## V6Ni16Si7 [Fm-3m, #225]
PBEsol results
calculated density: 7.34 g/cm³
DOS(EF): 0.79 per eV per atom

## TiMnFe4Si2 [I41/amd]
PBE results
calculated density: 7.09 g/cm³
decomposition energy (negative if stable): 10 meV atom⁻¹
cohesive energy per atom: 5.25 eV per atom
DOS(EF): 0.85 per eV per atom

## Y4GeS2Br4 [P-3m1, #164]
r2SCAN results
calculated density: 4.15 g/cm³
decomposition energy (negative if stable): 62 meV atom⁻¹
cohesive energy per atom: 4.85 eV per atom

## lucabindiite (KAs4O6Cl)
PBE results
calculated density: 3.44 g/cm³
decomposition energy (negative if stable): -3 meV atom⁻¹
cohesive energy per atom: 4.08 eV per atom

## Ce2N [R-3m]
r2SCAN results
calculated density: 6.92 g/cm³
decomposition energy (negative if stable): 115 meV atom⁻¹
cohesive energy per atom: 5.26 eV per atom
DOS(EF): 1.28 per eV per atom

## CuFe(CO3)2 [R-3]
r2SCAN results
calculated density: 4.22 g/cm³
decomposition energy (negative if stable): 12 meV atom⁻¹
cohesive energy per atom: 5.40 eV per atom

## ZrFe4Ru [F-43m, #216]
r2SCAN results
calculated density: 8.33 g/cm³
decomposition energy (negative if stable): 108 meV atom⁻¹
cohesive energy per atom: 5.24 eV per atom
DOS(EF): 0.52 per eV per atom

## Li2CoSiO4 [I-42m, #121]
r2SCAN+U results
calculated density: 3.39 g/cm³
decomposition energy (negative if stable): -9 meV atom⁻¹

## L10 MnIr
r2SCAN results
calculated density: 15.14 g/cm³
decomposition energy (negative if stable): -132 meV atom⁻¹
cohesive energy per atom: 5.65 eV per atom
DOS(EF): 0.47 per eV per atom

## AsF3 [R3c, #161]
r2SCAN+D4 results
calculated density: 3.25 g/cm³
decomposition energy (negative if stable): 31 meV atom⁻¹

## BaMnCoP2 [Cmme, #67]
r2SCAN results
calculated density: 5.32 g/cm³
decomposition energy (negative if stable): 75 meV atom⁻¹
cohesive energy per atom: 4.23 eV per atom
DOS(EF): 0.31 per eV per atom

## Heusler NdAu2In, no spin
PBE results
calculated density: 11.89 g/cm³
DOS(EF): 0.40 per eV per atom

## Pb3TiO5 [P1]
r2SCAN+rVV10 results
calculated density: 7.95 g/cm³
decomposition energy (negative if stable): 53 meV atom⁻¹
cohesive energy per atom: 5.12 eV per atom

## α-Bi2O3
PBE results
calculated density: 9.28 g/cm³
decomposition energy (negative if stable): 72 meV atom⁻¹
cohesive energy per atom: 4.01 eV per atom
experimental value: density = 9.2 g/cm³ (bismite, 298 K), cohesive energy = 3.61 eV per atom (heats of formation)

## KAsO2 [Pbcm, #57]
r2SCAN+rVV10 results
calculated density: 3.50 g/cm³
decomposition energy (negative if stable): -53 meV atom⁻¹
cohesive energy per atom: 4.13 eV per atom

## ordered Mg0.25Zn0.75Te [P-43m, #215]
r2SCAN+rVV10 results
calculated density: 5.16 g/cm³
decomposition energy (negative if stable): 17 meV atom⁻¹
cohesive energy per atom: 2.75 eV per atom

## NaV2O5 [Pmmn, #59]
r2SCAN+rVV10 results
calculated density: 3.62 g/cm³
decomposition energy (negative if stable): -20 meV atom⁻¹
cohesive energy per atom: 5.76 eV per atom
experimental value: NaV2O5 (α', Pmn21): density = 3.47 g/cm³ (X-ray density from lattice constants)

## ordered CuBr0.2Cl0.8 [I-4, #82]
PBE results
calculated density: 4.35 g/cm³
decomposition energy (negative if stable): 39 meV atom⁻¹
cohesive energy per atom: 2.84 eV per atom

## NaBaGa2Sn2 [P63/mmc], no spin
r2SCAN results
calculated density: 5.00 g/cm³
cohesive energy per atom: 2.97 eV per atom
DOS(EF): 0.19 per eV per atom

## Rb2PbMgCl6 [Fm-3m, #225]
r2SCAN+rVV10 results
calculated density: 3.47 g/cm³
decomposition energy (negative if stable): 45 meV atom⁻¹
cohesive energy per atom: 3.46 eV per atom

## CrCl2 [P21/c, #14]
r2SCAN+U results
calculated density: 2.82 g/cm³
decomposition energy (negative if stable): 21 meV atom⁻¹
experimental value: CrCl2 (Pnnm): density = 2.88 g/cm³ (298 K)

## Li3CuCl4 [I-42m, #121]
r2SCAN results
calculated density: 2.34 g/cm³
decomposition energy (negative if stable): 18 meV atom⁻¹
cohesive energy per atom: 3.41 eV per atom

## CsNaCo4As4 [P4/mmm, #123]
PBEsol results
calculated density: 6.21 g/cm³
DOS(EF): 0.38 per eV per atom

## NbMoCl6 [C2, #5]
r2SCAN+U+rVV10 results
calculated density: 3.46 g/cm³
decomposition energy (negative if stable): 71 meV atom⁻¹

## Na3GaF6 [R-3]
r2SCAN+rVV10 results
calculated density: 3.42 g/cm³
cohesive energy per atom: 4.22 eV per atom

## La2Co15Al2 [R-3m]
r2SCAN results
calculated density: 7.93 g/cm³
cohesive energy per atom: 4.58 eV per atom
DOS(EF): 0.661 per eV per atom

## RbFeF6 [R-3, #148]
r2SCAN+U results
calculated density: 3.58 g/cm³
decomposition energy (negative if stable): -75 meV atom⁻¹

## Cs5Pb3F15 [R3m, #160]
r2SCAN+rVV10 results
calculated density: 5.70 g/cm³
decomposition energy (negative if stable): 23 meV atom⁻¹
cohesive energy per atom: 3.84 eV per atom

## cubic AlAs
r2SCAN results
calculated density: 3.70 g/cm³
decomposition energy (negative if stable): -627 meV atom⁻¹
experimental value: density = 3.76 g/cm³ (zincblende)

## BaNb2(CN)6 [P6/mmm, #191]
r2SCAN results
calculated density: 3.31 g/cm³
cohesive energy per atom: 5.66 eV per atom
DOS(EF): 0.314 per eV per atom

## Ti2VIr3Ga3 [P63/mcm, #193]
PBE results
calculated density: 11.71 g/cm³
decomposition energy (negative if stable): 34 meV atom⁻¹
cohesive energy per atom: 5.67 eV per atom
DOS(EF): 0.56 per eV per atom

## CsAg [Pm-3m]
r2SCAN+rVV10 results
calculated density: 4.89 g/cm³
cohesive energy per atom: 1.83 eV per atom
DOS(EF): 0.028 per eV per atom